DFT results

[r2SCAN] BaAu2ZnGa (I-4m2): unscreened plasma frequency = 4.62 eV, √⟨v_F²⟩ = 6.56 ×10⁵ m/s, product of electrical resistivity ρ and carrier mean free path λ = 16.3 ×10⁻¹⁶ Ω m², minimum unscreened plasma frequency = 3.27 eV, Drude plasma energy (maximum over directions) = 5.16 eV, figure of merit ρλ along the optimal transport axis = 12.9 ×10⁻¹⁶ Ω m²
[r²SCAN+rVV10] InTlBaAs2 (C2/m, no. 12): electric field gradient V_zz at In = -2.62 ×10²¹ V/m², η_Q(In) = 0.92, magnitude of C_Q(In) = 48.8 MHz, highest NQR transition frequency for In = 7.55 MHz
[r2SCAN] YbNbB2O6 (R-3, no. 148): magnetisation μ_0M = 0.11 T, spin polarization at the Fermi level = 100 %
[r2SCAN] SnTiSe (P4/nmm, no. 129) (remark: metallic, and in good metals electrons carry most of the heat): ratio of bulk modulus to shear modulus = 2.49, P-wave velocity V_P = 4.61 km/s, transverse wave speed c_T = 2.36 km/s, average elastic wave velocity v_m = 2.64 km/s, Θ_D = 288 K, theoretical minimum κ_L = 0.70 W/m-K